DFT results

Ag3TeS3I (R3m); r²SCAN+rVV10; mass density 5.37 g/cm^3; energy above the convex hull of competing phases 21 meV atom⁻¹; cohesive energy 2.95 eV atom⁻¹
IrTe6I3 (R-3c); r²SCAN+D4; ΔEf -0.21 eV atom⁻¹
Nb2SnC MAX phase (P63/mmc); DFT (r2SCAN); mass density 8.25 g/cm^3; density of states at the Fermi energy 0.40 per eV per atom; vs experimental value: density 8.4 g/cm³ (theoretical density from lattice parameters)
Ni2B (Fm-3m); a learned potential, which relaxed it where DFT didn't; MLFF-relaxed volume 9.37 Å^3/atom; E_form (relaxed and evaluated with an ML potential) -0.209 eV atom⁻¹; energy above hull (E_hull) from relaxation with only a machine learning interatomic potential 77 meV atom⁻¹
NaBi (P4/mmm); DFT (PBEsol); temperature coefficient of resistivity (TCR) due to electron-phonon scattering at room temperature 0.34 % per K
KNaTeS2 (Cmc2_1); hybrid DFT (HSE06); calculated direct band gap 1.49 eV
RbNbWO6 (P212121); r²SCAN, of the electrons alone, at long wavelengths; refractive index 1.724; optical anisotropy Δn 0.048
ordered Rb0.5Na0.5SnP (P-6m2), gap: HSE06, wavelength: 589, thickness: 500; r²SCAN with independent particles and HSE06's gap, at long wavelengths; independent-particle refractive index in the long-wavelength limit 3.04; static birefringence Δn (IPA) 0.161
Na2LiPd4In (P4/mmm); DFT (r2SCAN); atomic volume 16.9 Å^3/atom
BiTeI (F-43m); r²SCAN, of the electrons alone; optical anisotropy Δn 0.000; refractive index 2.921
ZnSc2S4 (Fd-3m); hybrid DFT (HSE06); net magnetization 0.00 μB per atom
Zr2Sn (P4/nmm); DFT (PBEsol); logarithmic average phonon frequency ω_log 13.3 meV; intrinsic London penetration depth 66 nm; clean-limit coherence length 626 nm; λ⟨ω²⟩ 130 meV²